Within MACE-MPA-0 (machine-learned potential), CrNbS4 [Cmmm, No. 65] is found to have a formation energy from the elements of -0.66 eV per atom. In2NP [P-6m2] was studied in PET-OMat-S (machine-learned potential) (remark: doubtful: it includes the strain energy of another functional's geometry), where its formation energy from the elements equals 0.69 eV per atom. Within MACE-MPA-0+D3(BJ) (machine-learned potential), ScAlO3 [R3c, No. 161] is found to have a formation energy from the elements of -3.48 eV per atom. Within RPBE, Sn3GeSi8 [Cm, No. 8] (remark: doubtful: it includes the strain energy of another functional's geometry) is found to have a formation energy from the elements of 0.16 eV per atom. Within DFT (r2SCAN), CsRbSbTlCl6 [F-43m, No. 216] (remark: doubtful: it includes the strain energy of another functional's geometry) is found to have a formation energy from the elements of -1.56 eV per atom. Within PBEsol+D3(BJ), Ga4P3F3 [C2, No. 5] (remark: doubtful: it includes the strain energy of another functional's geometry) is found to have a formation energy from the elements of -0.99 eV per atom. Ta3NbC4 [Cmmm, No. 65] was studied in DFT (PBE), where its formation energy from the elements equals -0.64 eV per atom. Within DFT (PBE), InBP2 [P-4m2, No. 115] is found to have a formation energy from the elements of 0.06 eV per atom. Within DFT (r2SCAN), Sr2Ca2Bi2O [Imm2, No. 44] is found to have a formation energy from the elements of -1.71 eV per atom. CoAg2Al5 [P-3m1, No. 164] was studied in PET-OMat-S (machine-learned potential), where its formation energy from the elements equals -0.10 eV per atom. LaYO3 [R-3c, No. 167] was studied in MS2, where its formation energy from the elements equals -3.63 eV per atom. Within SevenNet-0 (machine-learned potential), NaAg4Sb2 [R-3m, No. 166] is found to have a formation energy from the elements of -0.14 eV per atom. Experiment gives CuO (C2/c) a formation enthalpy of -157 kJ/mol (298 K). CuO [P42/mmc, No. 131] was studied in DFT (PBE), where its formation energy from the elements equals -0.61 eV per atom. When NbN (phase not stated) is measured, the formation enthalpy is -235.1 kJ/mol (298 K). δ′-NbN [P63/mmc] was studied in SCAN (remark: doubtful: it includes the strain energy of another functional's geometry), where its formation energy from the elements equals -1.34 eV per atom. Ga3ScB2N6 [P3m1] was studied in rev-vdW-DF2, where its formation energy from the elements equals -0.14 eV per atom. Mg3Co5O8 [Pm] was studied in DFT (PBEsol) (remark: not the ground state), where its formation energy from the elements equals -1.40 eV per atom. Cs2AuPBr6 [P4/mmm, No. 123] was studied in PET-OMAD-S (machine-learned potential), where its formation energy from the elements equals -0.98 eV per atom. When GaS (P63/mmc) is measured, the formation enthalpy is -50 kcal/mol (298 K). Within DFT (PBE), GaS [I4/mcm, No. 140] is found to have a formation energy from the elements of -0.52 eV per atom. Within rVV10, W2S3Te [P3m1] is found to have a formation energy from the elements of -0.61 eV per atom. Within DFT-LDA, Ta2V2C3Si [R3m, No. 160] is found to have a formation energy from the elements of -0.52 eV per atom. Within DFT (PBE), KScHf2O6 [C2/m, No. 12] is found to have a formation energy from the elements of -3.11 eV per atom. Within rSCAN, Ru5Cu2Al3 [P2/m, No. 10] (remark: doubtful: it includes the strain energy of another functional's geometry) is found to have a formation energy from the elements of -0.22 eV per atom. Within PBE+D3(BJ), pilsenite (Bi4Te3) [R-3m] is found to have a formation energy from the elements of -0.17 eV per atom. Within PET-OMat-S (machine-learned potential), Nb3V2N5 [R-3m, No. 166] is found to have a formation energy from the elements of -0.95 eV per atom. In4Te2SeS [P3m1, No. 156] (12% unlike-species pairs, P3m1 ordering) was studied in PBE+D3 (remark: doubtful: it includes the strain energy of another functional's geometry), where its formation energy from the elements equals -0.43 eV per atom. Ti3SiSe8 [C2/m] was studied in DFT (PBEsol), where its formation energy from the elements equals -0.79 eV per atom. Pb3Sn2S2Se3 [R3m, No. 160] was studied in MACE-MPA-0 (machine-learned potential), where its formation energy from the elements equals -0.50 eV per atom. Within DFT (PBE), In4Al3GaS12 [R3] is found to have a formation energy from the elements of -0.69 eV per atom. Mg2Cd4S3Te3 [P3m1, No. 156] was studied in DFT (PBEsol), where its formation energy from the elements equals -0.67 eV per atom. Within DFT-LDA, Ga2TeSe [P3m1, No. 156] is found to have a formation energy from the elements of -0.40 eV per atom. Within DFT-LDA, Hg5SSe3Te [Imm2, No. 44] (remark: doubtful: it includes the strain energy of another functional's geometry) is found to have a formation energy from the elements of -0.17 eV per atom. LiIn3As2Se2 [P-4m2, No. 115] was studied in DFT (PBEsol), where its formation energy from the elements equals -0.51 eV per atom.